Simulation summary

The F–Al complex (F$_\text{O}$–Al$_\text{Hf}$) in ferroelectric orthorhombic HfO$_{2}$ (charge +1, spin 1/2, on the O site with 3 Hf at a mean 2.10 Å, about C1 symmetry, nucleus: Hf with 7 O at 2.01 to 2.30 Å, 2.3 Å from the atom with the most spin) was studied in r2SCAN on HSE06 geometries (remark: a lower, rearranged state exists; the electron may be partly the host's own; the isotropic part lacks core polarization), where its isotropic hyperfine coupling constant of ¹⁷⁷Hf equals -8.66 MHz and its ¹⁷⁷Hf anisotropic hyperfine parameter b (A∥ = a + 2b) equals -0.21 MHz. N on O's site next to Ti on Hf's site in HfZrO4 in Pc (polar orthorhombic phase, Hf and Zr in alternate (001) planes, charge 0, spin 1/2, on the O site with 2 Hf and 1 Zr at a mean 2.11 Å, about C1 symmetry, nucleus: Hf with 6 O at 2.03 to 2.27 Å and 1 N at 2.26 Å, 2.26 Å from the atom with the most spin) was studied in PBEsol on HSE06 geometries (remark: hardly checked against measurements for such a metal; this charge is never the stable one; the isotropic part lacks core polarization), where its isotropic hyperfine coupling constant of ¹⁷⁷Hf equals -12.6 MHz and its ¹⁷⁷Hf anisotropic hyperfine parameter b (A∥ = a + 2b) equals -0.35 MHz.